Computed values

the atomic F adsorbate on the IrAl (110) facet terminated by both Al and Ir (least strongly bound atom of the F adlayer (9.8 nm⁻², 5 per cell), lowest-energy site, other adatoms remaining on the surface) was studied in rev-vdW-DF2 (remark: the layer reconstructs the surface, and other reconstructions may be lower), where its height of F above the clean surface's top atoms equals 1.48 Å, its distance from F to the nearest Al equals 1.78 Å, its distance from F to the nearest other F of the layer equals 2.65 Å and its Bader charge of F equals -0.79 e.
A Ga atom (neighbours O at 1.82, 1.87 and 1.89 Å; H at 1.58 Å; nearest metal Zn at 2.86 Å; 1.58 Å from the defect) at an O vacancy holding one H (charge 0; as H on metal; the missing O was bonded to 2 Ga and 1 Zn; nearest metals Ga at 1.6 Å, Zn at 2.1 Å, Ga at 2.3 Å, Ga at 3.1 Å and Zn at 3.1 Å) in amorphous In-Ga-Zn-O (In:Ga:Zn = 1:2:1) was studied in LAK on r²SCAN geometries (remark: a learned potential made the glass; this form is never the stable one in HSE06), where its net s spin on the atom (in its PAW sphere) equals 0.003 electrons, its net p spin on the atom (in its PAW sphere) equals 0.009 electrons and its net d spin on the atom (in its PAW sphere) equals 0.001 electrons.
The band of the O-H stretch of hydrogen-bonded OH bonded to Hf and Si (one mode per cell) at the reacting site before the step O-H* + O-HfCl3* → (O)2HfCl2* + HCl (earlier: HfCl4 binds at O-H and loses Cl as HCl) on amorphous SiO2 surface carrying 4.1 × 10¹⁴ OH/cm² (A_cell = 1.5 nm²) was studied in r²SCAN+rVV10 (remark: not checked against measurements; one small patch, and a learned potential made the glass), where its infrared intensity (per cell, field normal to the surface) equals 96 km/mol.
Within r²SCAN ΔSCF on r²SCAN+rVV10 geometries, a C atom (bonded to 3 H and N; one of 2 alike) of intact adsorbed HNMe2 on bare TiN(100) (coverage 0.86 per nm²) (remark: its lab check passed, but had no case like this; the hole is probably overscreened in this small cell) is found to have a core-level C 1s binding energy (from the Fermi level, calibrated to one measured line) of 287.18 eV.